DFT results

orthorhombic CuBi [Pmma] by r²SCAN+rVV10 → average energy of a set of vacancies 0.68 eV
trigonal Ni13Ga3Ge6 [P3121] by r²SCAN → average energy of a set of vacancies 0.25 eV
trigonal ScAl2Ge2 [P-3m1] by GGA-PBEsol → average energy of a set of vacancies 0.38 eV
cubic Pd2InAl [Fm-3m] by r²SCAN → average energy of a set of vacancies 0.20 eV
Ca12Ag5In [Immm] by r²SCAN → average energy of a set of vacancies 1.00 eV
La3Cu2Si3 [Cmcm] by r²SCAN → average energy of a set of vacancies 1.33 eV
SrMn3Al9 [C2/m] by r²SCAN → average energy of a set of vacancies 1.28 eV
MnP-type NiGe by r²SCAN → average energy of a set of vacancies 1.26 eV
ZrTiSi2 [Pmn21] by GGA-PBEsol → average energy of a set of vacancies 2.50 eV
D019 Fe3Ga by GGA-PBEsol → average energy of a set of vacancies 1.89 eV
NdMg2Ga4 [Immm] by r²SCAN → average energy of a set of vacancies 1.45 eV
Sr3Ag2In9 [Immm] by r²SCAN → average energy of a set of vacancies 0.78 eV